Computed values

r2SCAN ΔSCF on r2SCAN+rVV10 geometries gives a surface As atom (bonded to 2 Ga and In, and to O of the adsorbate; 0.6 Å below the adsorbate-free surface's top heavy atom) beside intact adsorbed O3 on bare In0.5Ga0.5As(110) surface (0.69 nm⁻² coverage) (remark: its lab check passed, but had no case like this; the alloy is an ordered stand-in; at best metastable, as a reacted form is lower) a core-level As 3d5/2 binding-energy shift (relative to the substrate's own line) of 1.19 eV, an initial-state part of the As 3d5/2 shift (relative to the substrate's own line) of 1.04 eV and a final-state (screening) part of the As 3d5/2 shift (relative to the substrate's own line) of 0.15 eV.